PET-OMat-S (machine-learned potential) gives the rhombohedral Ru-Rh-Co compound Ru2Rh2Co3 (11-20) surface [#160] (film thickness 6.5 Å) a surface energy of 2.39 J/m2.
DFT-PBEsol gives orthorhombic molybdenum manganese boride MoMn2B4 [#71] a density of states within about 0.4 eV of the Fermi level of 0.412 states/eV per atom, a spin polarisation near the Fermi level of -23.42 % and a largest spin moment on one atom of 1.662 μB.
rev-vdW-DF2 gives the neutral point defect Cd_Te (next to 3 Cd and 3 Pb) in rhombohedral lead cadmium tin telluride Pb2CdSnTe4 [#160] (32-atom supercell, referenced to the pure elements) a defect formation energy of 1.63 eV.
rSCAN predicts that rhombohedral potassium iron ruthenium oxide K2FeRuO6 [#160] (remark: doubtful: it includes the strain energy of another functional's geometry) has an energy of formation of -1.38 eV/atom.
MACE-MPA-0 (machine-learned potential) predicts that rhombohedral Co-Ni-Cu compound Co3NiCu3 [#160] has an elastic constant C44 of 61.32 GPa, a Poisson's ratio (Hill average) of 0.305, a longitudinal speed of sound in a polycrystal of 5.518 km/s, a transverse speed of sound in a polycrystal of 2.923 km/s and an elastic Debye temperature of 433.2 K.
r2SCAN+D3(BJ)-ATM gives the double perovskite strontium yttrium tantalate (010) surface (film thickness 5.9 Å) a surface energy of 1.33 J/m2.
DFT (LDA) predicts that the (110) surface of VTaNbC3 [I4mm] (8.7 Å film) has a density of states within about 0.2 eV of the Fermi level of 0.482 states/eV per atom.
DFT-PBEsol gives tetragonal Ti-Ta-Ru-Co compound Ti3Ta2Ru4Co [#99] a volume of 14.4 Å³/atom.
DFT-r2SCAN gives the (10-10) surface of CaAs [P-62m] (4.5 Å film) an electron affinity of 2.46 eV.
HSEsol+SOC predicts that the (001) surface of CaMgGe [Pnma] (16.6 Å film) has a calculated band gap of 0.36 eV.
DFT (LDA) gives Lu substituting for Bi (3-fold site) in laitakarite (Bi4Se3) [R-3m] (1 in 16) (remark: doubtful: it includes the strain energy of another functional's geometry) a substitution energy of -0.77 eV.
DFT-PBEsol predicts that the tetragonal sodium copper carbide NaCuC2 (110) surface [#123] (film thickness 15.8 Å) has an ionization energy of 5.19 eV.